Simulation summary

Within GGA-PBEsol, neutral antisite Sn on the Pt sublattice (site 2 of 4) in Zr2Pt9Sn (P4/mmm) (periodic cell with 24 atoms) is found to have an average DOS within approximately ±0.4 eV of the Fermi level of 0.521 states/eV per atom.
Within r2SCAN+rVV10, CaRuO4 (I41/amd) is found to have a maximum atom-resolved spin moment of 0.889 Bohr magnetons.
Within GGA-PBEsol, the (100) facet of Sr2TaO4 (I4/mmm) (4.0-Å-thick slab) is found to have an electron work function of 2.43 eV.
Within EAM (force field), FeCo2Pt5Ni2 (P2/m) is found to have a modulus of rigidity (Hill average) of 58.93 GPa, an E_VRH of 162.3 GPa, a polycrystalline Poisson's ratio ν (Hill average) of 0.377, a speed of sound (longitudinal, polycrystalline) of 4.261 km/s, a polycrystalline transverse sound velocity of 1.891 km/s and a ΘD (elastic) of 271.9 K.
A two-dimensional crystal of GeSbTe3 (P21/m) (1L) was studied in SevenNet-0 (machine-learned potential) (remark: doubtful: it includes the strain energy of another functional's geometry), where its enthalpy of formation equals -0.13 eV/atom.
Within LDA, Ta3V3SiGe2 (P-62m) (remark: doubtful: it includes the strain energy of another functional's geometry) is found to have an energy of mixing ΔE_mix (reference states: TaVGe and TaVSi, both in space group P-62m) of -12.41 meV per atom.
Within rMS-RPBEl, substitutional Pd on the Ru site in NdRu4Sb12 (Im-3) (with 12.5% palladium) is found to have an average DOS within approximately ±0.4 eV of the Fermi level of 0.364 states/eV per atom, an electron spin polarization in an energy window around EF of 77.26 %, a total spin magnetic moment of the cell of 6.075 Bohr magnetons and a maximum atom-resolved spin moment of 2.958 Bohr magnetons.
Within PET-OMAD-S (machine-learned potential), a neutral Si vacancy (site 4 of 7) in GeSi7C7Sn (Cm) (48-atom cell, from the pure elements) is found to have an E_form of 2.06 eV.
Within r2SCAN+D3(BJ)-ATM, the (100) facet of LaScTiIr2 (I-4m2) (8.5-Å-thick slab) is found to have an average DOS within approximately ±0.2 eV of the Fermi level of 0.924 states/eV per atom.
A neutral C vacancy in TaNbInC (P-6m2) (supercell size: 32 atoms, reference: pure elements) was studied in GGA-PBEsol, where its E_form equals 2.51 eV.
Within rev-vdW-DF2, the (11-20) facet of LaRu (P63/mmc) (7.3-Å-thick slab) is found to have an average DOS within approximately ±0.2 eV of the Fermi level of 0.758 states/eV per atom.
Substitutional Al on the Cd site (site 4 of 4) in Cd2ZnS2Se (P1) (1 in every 8 substituted) was studied in HSE, where its computed widest gap in the density of states around EF equals 1.786 eV and its computed HOMO-LUMO energy gap ΔEHL equals 0.000 eV.
Within r²SCAN, the (010) facet of strontium orthosilicate (P21/m) (14.2-Å-thick slab) is found to have an ionisation energy of 5.78 eV.
Within HSE, Cd substituting for Ti in Ti4O5 (I4/m) (6.25% Cd) (remark: doubtful: the cell isn't fully relaxed) is found to have an average DOS within approximately ±0.4 eV of the Fermi level of 0.175 states/eV per atom.
Substitutional Ni on the Pt site (3-fold site) in Pt2Pd4GeSi2 (P1) (1 in every 6 substituted) was studied in r²SCAN, where its average DOS within approximately ±0.4 eV of the Fermi level equals 0.219 states/eV per atom.
LuY2Fe6Co3 (R-3m) was studied in SevenNet-0 (machine-learned potential), where its volume per atom equals 15.0 Å3/atom.